With r2SCAN, we obtain for H substituting for O (site 1 of 9) in breyite (CaSiO3) (space group P-1) (1 in 36) (remark: doubtful) a net magnetic moment of the simulation cell (spin only) of 0.273 μB and a max. atomic spin moment m<sub>s</sub> of 0.034 μB.
Calculations on S at the O position (site 2 of 4) in Ba<sub>2</sub>MnO<sub>3</sub> (space group C2/c) (sublattice concentration 1/12) with r²SCAN+rVV10 (remark: not the ground state) yield a net magnetic moment of the simulation cell (spin only) of 20 μB and a max. atomic spin moment m<sub>s</sub> of 4.029 μB.